When BaAg2Ge2 (I4/mmm) is calculated with r2SCAN meta-GGA, the ΔH$_f$ is -0.4 eV per atom.

We ran r2SCAN+U on W$_2$O$_5$ (Pmma, No. 51) and found that its ΔH$_f$ is -2.1 eV per atom. In experiments on W2O5 (phase not stated), the formation enthalpy is -1410 kJ/mol, or -2.09 eV/atom (298 K).

When MgPdV$_2$O$_6$ (P-1, No. 2) is calculated with r2SCAN+U, the ΔH$_f$ is -2.1 eV per atom.

We ran r2SCAN meta-GGA on ZnWSiN$_4$ (I2$_1$2$_1$2$_1$, No. 24) and found that its ΔH$_f$ is -0.6 eV per atom.

We ran r2SCAN meta-GGA on WFe4Be2Si (I4/mcm) and found that its ΔH$_f$ is 0.0 eV per atom.

We ran r2SCAN meta-GGA on RbNaCoMnSe$_3$ (Cmc2$_1$, No. 36) and found that its ΔH$_f$ is -0.8 eV per atom.

When Sr2LaGaS5 (P-1) is calculated with r2SCAN meta-GGA, the ΔH$_f$ is -2.0 eV per atom.

When BaWCu$_2$ (P-3m1, No. 164) is calculated with r2SCAN meta-GGA, the ΔH$_f$ is 0.0 eV per atom.